Calculated properties

r2SCAN predicts that orthorhombic Al$_6$NbTi$_5$ (space group Immm) has a mean Bader charge (Ti) of 0.82 e, a mean Bader charge (Nb) of -0.31 e and a mean Bader charge (Al) of -0.63 e.
r2SCAN+rVV10 shifted to the HSE06 gap predicts that Na3AsBr6 (space group P21/c) has an onset of direct absorption at 1 per μm of 3.85 eV, a theoretical onset above band gap of 0.12 eV, an onset of direct absorption at 10 per μm of 3.90 eV, a direct absorption at 589 nm of 0.00 per μm and an efficiency of an ideal solar cell 0.5 μm thick by direct absorption of 0.2 %.
r2SCAN predicts that rhombohedral Al$_3$MnTa$_2$ (space group R-3m) has a nearest neighbours (Mn–Al) of 2.51 Å and a nearest neighbours (Ta–Al) of 2.95 Å.
r2SCAN gives Nb3WCr8 (space group P3m1) a nearest neighbours (Cr–Cr) of 2.38 Å, a nearest neighbours (Nb–Cr) of 2.79 Å and a nearest neighbours (W–Cr) of 2.79 Å.
r2SCAN predicts that monoclinic Rh$_3$In$_2$O$_8$ (space group C2/m) has an elastic constant (C44) of 46.4 GPa, an elastic constant (C55) of 47.4 GPa, an elastic constant (C66) of 34.0 GPa, an elastic constant (C15) of 2.5 GPa, an elastic constant (C25) of -5.3 GPa and an elastic constant (C35) of -14.9 GPa.
r2SCAN predicts that Li3Y3TiS8 (space group R-3m) has an energy above hull of 19 meV/atom, a cohesive energy of 5.01 eV/atom and a density of 3.14 g/cm³.
r2SCAN predicts that NaBeN (space group Cmce) has an electron mass (along a) of 0.24 m_e, an electron mass (along b) of 0.49 m_e and an electron mass (along c) of 0.50 m_e.
r2SCAN gives monoclinic Ga$_2$Mg$_3$Sr (space group C2/m) a volume of 24.1 Å³ per atom.
r2SCAN predicts that AgGa2Al2 (space group R-3m) has a states at the Fermi level per eV per atom of its element (Ag 4d) of 0.060, a states at the Fermi level per eV per atom of its element (Ga 4s) of 0.13, a states at the Fermi level per eV per atom of its element (Ga 4p) of 0.23 and a states at the Fermi level per eV per atom of its element (Al 3p) of 0.28.
r2SCAN predicts that orthorhombic Al$_2$GaLa$_6$ (space group Immm) has an interband ε2 (3 eV) of 8.9 and an interband ε2 (5 eV) of 4.8.
r2SCAN predicts that Sr3CrN4 (space group Pnma) has an electron mass (along a) of 1.3 m_e, an electron mass (along b) of 1.9 m_e and an electron mass (along c) of 2.0 m_e.
r2SCAN+rVV10 gives monoclinic PaThRb$_2$Te$_4$ (space group P2/m) a states at Fermi level with spin-orbit coupling of 0.54 per eV per atom.